DFT results

According to MACE-MPA-0 (machine-learned potential), LuTiSeO6 (P312) has a frequency of the lowest Γ-point optical mode (negative values denote imaginary frequencies) of -149.3 cm-1. At the SevenNet-0 (machine-learned potential) level, GaAl2AsSb2 (P3m1) (-1.5% biaxial strain in the (0001) plane) shows a frequency of the lowest Γ-point optical mode (negative values denote imaginary frequencies) of 43.52 cm-1.